DFT results

intermediate in the aqueous cleavage of the Zr-N bond of ZrF3-NH2 (a cluster model of the oxidised surface of a nitride of Zr) by F⁻, 3 further explicit waters, etchant at 1 mol/L, a path on which the metal first binds the new group; at this point: with the bond whole and a new group other than water on the metal by ωB97M-V/SMD//B3LYP-D4 -> WBI(Zr–N_leaving) 0.30, IAO charge on the central Zr atom 1.79 e, IAO partial charge of the leaving nitrogen atom -0.81 e, WBI of the newly formed Zr–O bond 0.94